First-principles data

VASP (PBEsol) predicts that phosphorus-doped ZnTe containing 5 mol% MgTe, with a dopant concentration of 10^18 cm⁻³, after growth in 10^−1 bar of hydrogen at 500 °C and anion share 0 followed by annealing at 450 °C has a log₁₀ of the valence-band hole concentration in cm⁻³ of 17.84 and a thermodynamic supersaturation of -0.467 eV.

VASP (PBEsol with hybrid band edges) predicts that WSe$_2$ grown at 900 °C (anion share 0.6) with Ta at a doping level of 10^20.7 cm⁻³ has a log₁₀ of the valence-band hole concentration in cm⁻³ of 20.70, a decimal logarithm of the solubility in atoms per cubic centimetre of 20.66 and a thermodynamic supersaturation of 0.0215 eV.

HSE (33% exact exchange) defect energies in mass action predicts that SnSe grown at 320 °C (anion share 1) with Na at a doping level of 10^18.25 cm⁻³ has a log₁₀ of the valence-band hole concentration in cm⁻³ of 18.34, a log₁₀ of the concentration of compensating charges in cm⁻³ of 12.02 and a thermodynamic supersaturation of -0.135 eV.

Our DFT code (r2SCAN) gives aluminum-doped 4H-SiC with a doping concentration of 10^20.7 cm⁻³, grown at 1750 °C, an anion share of 0.8 and a hydrogen pressure of 10^0 bar (remark: hydrogen from H2 or its compound with the anion, whichever gives it the lower chemical potential) a log₁₀ of the valence-band hole concentration in cm⁻³ of 20.70, a thermal ionisation energy of the acceptor of 0.160 eV, a decimal logarithm of the solubility in atoms per cubic centimetre of 20.20 and a thermodynamic supersaturation of 0.444 eV.